First-principles data

crystal & system & theory & remark & adsorption energy before reaction (negative if bound) [eV] \\
\hline
OH-covered amorphous SiO$_{2}$ (4.1 nm⁻²) & etch step (*O)2Si(OH)2 + HF(g) → (*O)SiF(OH)2 + *OH (HF breaking the Si-O back bond, with a neighbouring group of the surface as the proton's relay), site with one Si atom initially bonded to four O atoms (1.60, 1.63, 1.64, 1.64 Å), 1.45 nm² surface cell & rev-vdW-DF2//r2SCAN+rVV10 & not checked against measurements; one patch of a glass that a learned potential made; one site of one small amorphous model; the surface is metastable, as it has a lower form & -0.74 \\